First-principles data

Ru₂Ni₃CuAl₆ intermetallic (P4mm, tetragonal)
functional: r2SCAN meta-GGA
lattice parameter a: 2.951 Å
lattice parameter c: 17.20 Å